compound, symmetry, method, lowest q = 0 optical phonon frequency ν_opt (minus sign if imaginary) [cm^-1]
tetragonal C2 Si1 Ti1, #115, PBE, 260.3